DFT results

Q: What does optB88-vdW//rev-vdW-DF2 give for Ru(OH)_ads → Ru_ads + OH_ads on ruthenium (0001) (remark: this method puts whole depositions too far uphill)?
A: The reaction energy (each species adsorbed separately) is 0.33 eV.

Task: estimate the HSE06-D3(BJ)//r2SCAN+rVV10 result for the reaction [C4H10O3P]* + Ru(dmbd)(CO)3 → [C4H10O3P]Ru(dmbd)(CO)2* + CO (Ru(dmbd)(CO)3 = tricarbonyl(2,3-dimethylbutadiene)ruthenium) at a full inhibitor layer of butylphosphonic acid (bound by BuPO3H2 + OH* → PC4H10O3* + H2O; 3.4 per nm²) on amorphous SiO$_2$ surface with an OH density of 4.1 nm⁻² (lateral cell area: 1.45 nm²) (remark: not checked against measurements; one patch of a glass that a learned potential made; the slab has a lower form).
Answer: reaction energy (from the separated reactants to the adsorbed products) 0.66 eV and reaction energy (from the separated reactants to the separated products) 0.82 eV

Q: What does optB88-vdW//rev-vdW-DF2 give for CH$_3$C(O)CHC(O)CHO(ads) → CH$_3$C(O)CHC(O)CO(ads) + H(ads) on the Cu(111) surface (remark: not checked against measurements)?
A: The reaction energy (each species adsorbed separately) is 0.48 eV.

Q: What does rev-vdW-DF2//r2SCAN+rVV10 give for the reaction TiCl4 → TiCl3* + Cl* on clean Co(0001) (lateral cell area: 0.84 nm²) (remark: not checked against measurements)?
A: The reaction energy (from the separated reactants to the adsorbed products) is -2.34 eV.

Q: What does r2SCAN+rVV10//rev-vdW-DF2 give for the reaction W((CH3)3CN)2(CH3NCH2)(N(CH3)2)* → W((CH3)3CN)2(N(CH3)2)* + CH3NCH2* on W(110) (remark: this method puts whole depositions too far uphill)?
A: The reaction energy (each species adsorbed separately) is -0.97 eV.

Q: What does optB88-vdW//rev-vdW-DF2 give for the reaction MoI2* → MoI* + I* on Mo(110) (remark: this method puts whole depositions too far uphill; a bond is so stretched that an adsorbate may be little more than its pieces)?
A: The reaction energy (each species adsorbed separately) is -0.08 eV.

Q: What does rev-vdW-DF2 give for the reaction SiIN(CH3)2* → SiN(CH3)2* + I* on Si/Ti-terminated C54-TiSi2(131) (axes a < b < c) (remark: not checked against measurements; a bond is so stretched that an adsorbate may be little more than its pieces)?
A: The reaction energy (each species adsorbed separately) is -0.38 eV.

Q: What does r2SCAN+rVV10//rev-vdW-DF2 give for the surface step H$_2$O* + Cl* → HCl* + OH* on γ-TiAl(110) terminated by Al (remark: not checked against measurements; the slab's lower magnetic state isn't used)?
A: The reaction energy (each species adsorbed separately) is 0.43 eV.